Simulation summary

Task: estimate the PBE result for a neutral N interstitial in Zr3CN [R3c] (30-atom cell, from the pure elements).
Answer: E_f -3.31 eV

Task: estimate the LDA result for a neutral indium vacancy in InGa2As3 [Cm, monoclinic] (30-atom cell, from the pure elements) (remark: doubtful).
Answer: E_f 3.04 eV

Q: What does r2SCAN give for neutral antisite arsenic on the nitrogen sublattice (site 3 of 4) in Ga5AlN4As2 [P3m1, trigonal] (36-atom cell, from the pure elements)?
A: The E_f is 1.21 eV.

Q: What does PBE give for neutral antisite germanium on the silicon sublattice (site 2 of 2) in GeSi3O8 [C2/m, monoclinic] (36-atom cell, from the pure elements) (remark: doubtful: it includes the strain energy of another functional's geometry)?
A: The E_f is 3.93 eV.